Relaxed structures from a DFT study of the gas-phase protolysis Sn(CH3)2F2 + HF → Sn(CH3)F3 + CH4

They can include metastable forms and fragments. Learned potentials proposed many of the starting structures.

A free molecule (1 C, 3 F, 3 H and 1 Sn atoms, singlet), relaxed in ωB97X-D3(BJ):
8
pbc="F F F"
Sn 0.374 0.411 -0.693
C -0.506 -0.556 0.94
H -1.508 -0.14 1.102
H -0.576 -1.63 0.723
H 0.118 -0.393 1.829
F -0.586 0.21 -2.321
F 0.555 2.29 -0.478
F 2.129 -0.192 -1.102

The reactants' complex (2 C, 3 F, 7 H and 1 Sn atoms, singlet), relaxed in ωB97X-D3(BJ):
13
pbc="F F F"
Sn 0.503 0.205 0.349
C 1.245 -0.657 -1.411
H 1.671 -1.648 -1.201
H 2.033 -0.001 -1.808
H 0.432 -0.746 -2.143
C -0.977 -0.462 1.674
H -1.937 -0.527 1.145
H -0.708 -1.446 2.083
H -1.052 0.264 2.496
F 2.039 0.623 1.429
F -0.058 2.021 -0.17
F -1.862 0.829 -1.39
H -1.329 1.545 -1.052
